Calculated properties

compound & space group & system & theory & result \\
\hline
tetragonal K2CaTa2O7 (potassium calcium tantalum oxide) & I4/mmm & - & HSE06 & theoretical minimum vertical band gap 4.146 eV; hole effective mass (harmonic mean over directions) 1.981 m_e \\
triclinic nitrogen dioxide (NO2) & P-1 & under an applied pressure of 4.5 GPa & RS-DDH & theoretical minimum vertical band gap 5.688 eV \\
BaTi2O5 & Pnma & - & GW (G0W0 from r²SCAN) & theoretical minimum vertical band gap 5.046 eV \\
rhombohedral ScB6As7 & R3 & at the lattice parameters of AlB6As7 & GW (G0W0 from HSE06) & theoretical minimum vertical band gap 2.454 eV \\
pyrochlore bismuth stannate & Fd-3m & uniaxially strained by +1% along [110] & LDA & theoretical minimum vertical band gap 2.827 eV \\
rhombohedral Ba3ZnSe4 (barium zinc selenide) & R-3c & uniaxially strained by +0.8% along [0001] & vdW-DF2 & theoretical minimum vertical band gap 2.213 eV \\
YScN2 & C2/m & - & r²SCAN & theoretical minimum vertical band gap 1.028 eV \\
BaCu2O2 & I41/amd & +3% uniaxial strain along [001] & B3PW91 & theoretical minimum vertical band gap 3.357 eV \\